First-principles data

## Bi on Ti's site in amorphous TiSi, mean over sites
RPBE on r²SCAN geometries results
remark: not checked against measurements; a learned potential made the glass; some hops differ from the host atom's; sites were chosen for an easy hop of the host's atom
binding energy to a neighboring Ti vacancy (positive = attractive): 0.22 eV

## Be at an Ti site in a-Ti38B25N37, unweighted average over sites
r²SCAN results
remark: not checked against measurements; a learned potential made the glass; some hops differ from the host atom's; only 2 sites gave a value; sites were chosen for an easy hop of the host's atom
binding energy to a neighboring Ti vacancy (positive = attractive): 0.11 eV
vacancy-hop activation energy relative to Ti self-diffusion (migration barrier difference minus binding energy): -0.78 eV

## Be at an Ti site in a-Ru50Ti50, unweighted average over sites
RPBE on r²SCAN geometries results
remark: not checked against measurements; a learned potential made the glass; only 1 site gave a value; sites were chosen for an easy hop of the host's atom
binding energy to a neighboring Ti vacancy (positive = attractive): 0.23 eV
hopping barrier to a neighbouring vacant Ti site: 0.85 eV

## Sn at an Ti site in a-Ti38B25N37, unweighted average over sites
PBEsol on r²SCAN geometries results
remark: not checked against measurements; a learned potential made the glass; some hops don't start from their lowest state; some hops differ from the host atom's; sites were chosen for an easy hop of the host's atom
binding energy to a neighboring Ti vacancy (positive = attractive): 0.21 eV
vacancy-hop activation energy relative to Ti self-diffusion (migration barrier difference minus binding energy): -1.27 eV

## Pt at an Ti site in a-Ti42C17N41, unweighted average over sites
r²SCAN results
remark: not checked against measurements; a learned potential made the glass; some hops differ from the host atom's; only 2 sites gave a value; sites were chosen for an easy hop of the host's atom
binding energy to a neighboring Ti vacancy (positive = attractive): 0.50 eV
vacancy-hop activation energy relative to Ti self-diffusion (migration barrier difference minus binding energy): -0.62 eV

## Si on Ti's site in amorphous Ti35Al15N50, mean over sites
RPBE on r²SCAN geometries results
remark: not checked against measurements; a learned potential made the glass; some hops don't start from their lowest state; only 2 sites gave a value; sites were chosen for an easy hop of the host's atom
binding energy to a neighboring Ti vacancy (positive = attractive): 0.11 eV
vacancy-hop activation energy relative to Ti self-diffusion (migration barrier difference minus binding energy): 0.09 eV